Calculations on Tl2SnI6 (space group Fm-3m) with mBJ (remark: doubtful) yield a mh* (harmonic average over directions) of 0.970 m_0.